Formula  Space group  Functional  Result
trigonal Hf3PtCu2  P-3m1, #164  r²SCAN  CIELAB lightness 77; CIE a* -2; CIE b* 12; metric chroma C*ab 12
orthorhombic Ce2SnS5  Pbam, #55  r²SCAN  N_5d(EF) of Ce in states/(eV·Ce atom) 0.015; N_4f(EF) of Ce in states/(eV·Ce atom) 0.69; N_5s(EF) of Sn in states/(eV·Sn atom) 0.023; N_5p(EF) of Sn in states/(eV·Sn atom) 0.002; N_3p(EF) of S in states/(eV·S atom) 0.011
orthorhombic TlAlSiO4  Pnma, #62  r²SCAN  stiffness coefficient c11 62.4 GPa; stiffness coefficient c12 24.1 GPa; stiffness coefficient c13 17.0 GPa; stiffness coefficient c22 188 GPa; stiffness coefficient c23 83.9 GPa; stiffness coefficient c33 176 GPa
CsSr2TaO5  Immm  r²SCAN  mean atoms-in-molecules (AIM) basin volume for Cs 30.6 Å^3; mean atoms-in-molecules (AIM) basin volume for Sr 17.0 Å^3; mean atoms-in-molecules (AIM) basin volume for Ta 9.0 Å^3; mean atoms-in-molecules (AIM) basin volume for O 15.0 Å^3
monoclinic NaBS2O8  P2/c, #13  r²SCAN  2p orbital population per B atom (occupied states) 1.1; centroid of the occupied B 2p PDOS (E_VBM = 0) -7.49 eV; 3p orbital population per S atom (occupied states) 1.3; centroid of the occupied S 3p PDOS (E_VBM = 0) -6.38 eV; 2p orbital population per O atom (occupied states) 4.8; centroid of the occupied O 2p PDOS (E_VBM = 0) -2.94 eV
orthorhombic FeSO3  Pnma, #62  HSE06  theoretical direct band gap 4.13 eV
orthorhombic Tl2BeF4  Pnma, #62  r2SCAN shifted to the HSE06 gap  direct optical absorption onset E_onset at 1 μm⁻¹ 5.51 eV; theoretical absorption onset relative to the band gap 0.09 eV; direct optical absorption onset E_onset at 10 μm⁻¹ 5.65 eV; direct contribution to the absorption coefficient at 589 nm 0.00 per μm; ideal solar cell efficiency for a 0.5 μm thick absorber with direct absorption only 0.0 %
C7H10OS4Si  P-1  r2SCAN+rVV10  average QTAIM charge of H 0.05 e; average QTAIM charge of Si 2.93 e; average QTAIM charge of C -0.42 e; average QTAIM charge of O -1.19 e; average QTAIM charge of S 0.19 e
hexagonal Zr5InPb3  P63/mcm, #193  r²SCAN  bulk modulus K 104 GPa
orthorhombic Na3Sr2YbSb2As  Amm2, #38  r2SCAN+rVV10  formation enthalpy -0.99 eV/atom
La3Mo2N6  I4/mmm  r²SCAN  electric field gradient Vzz at Mo 14.2 ×10²¹ V/m²; Mo quadrupolar asymmetry parameter ηQ 0.00; modulus of the molybdenum nuclear quadrupole coupling e²Qq/h 7.55 MHz; highest-frequency Mo NQR line 2.27 MHz
Cs3Tl2NpCl9  P-3m1  r2SCAN+U  average QTAIM charge of Cs 0.91 e; average QTAIM charge of Tl 0.72 e; average QTAIM charge of Np 2.33 e; average QTAIM charge of Cl -0.72 e
rhombohedral Bi6MnSe10  R-3m, #166  r2SCAN+rVV10  G-modulus 20.8 GPa; modulus of elasticity 52.3 GPa; Poisson's ratio σ 0.26; ρ 7.34 g/cc; bulk modulus (K) 32.9 GPa; universal anisotropy index A^U 1.2
C8H6EuNO8  P-1  r2SCAN+rVV10  formation enthalpy -0.89 eV/atom
rhombohedral Na3U4O12  R-3, #148  r2SCAN+U  max. atomic-sphere spin moment ms 0.92 μ_B
PdAuGe2  P21/m  r²SCAN  width of the hyperbolic region 0.00 eV; mean ε2 over 800–2500 nm (interband only, no Drude term) 55
orthorhombic ScSeBr  Pmmn, #59  HSE06  theoretical direct band gap 2.41 eV; bandgap calculated with spin–orbit coupling (SOC) 2.29 eV
triclinic CuAg2Zn9  P-1, #2  r²SCAN  N_3d(EF) of Cu in states/(eV·Cu atom) 0.052; N_4d(EF) of Ag in states/(eV·Ag atom) 0.029; N_3d(EF) of Zn in states/(eV·Zn atom) 0.005
tetragonal TlFeBr2F  P4/mmm, #123  r2SCAN+U  V/N 23.6 Å3/atom
hexagonal NaLa3GeS7  P63, #173  r²SCAN  hole effective mass in the ab plane 1.8 m0; m*h,∥c 0.78 m0
hexagonal Zr2Ni3Si  P63/mmc, #194  r²SCAN  interband imaginary permittivity ε″ at 3 eV 17; interband imaginary permittivity ε″ at 5 eV 9.6
orthorhombic Rb2ZnH4  Pnma, #62  r2SCAN shifted to the HSE06 gap  direct optical absorption onset E_onset at 1 μm⁻¹ 5.33 eV; theoretical absorption onset relative to the band gap 0.14 eV; direct optical absorption onset E_onset at 10 μm⁻¹ 5.52 eV; direct contribution to the absorption coefficient at 589 nm 0.00 per μm; ideal solar cell efficiency for a 0.5 μm thick absorber with direct absorption only 0.0 %
orthorhombic CuCrSnSe4  Imma, #74  r²SCAN  conduction-band density-of-states effective mass 0.53 m0; effective conduction band density of states (300 K) 9.6e+18 cm^-3; energy distance to the next-lowest conduction band with the same spin orientation 0.09 eV; effective mass of a hole (m*h) 0.84 m0; hole density-of-states effective mass 1.4 m0; 300 K effective density of valence-band states NV 4.3e+19 cm^-3
cubic PtRh2S4  Fd-3m, #227  r²SCAN  formation enthalpy -0.52 eV/atom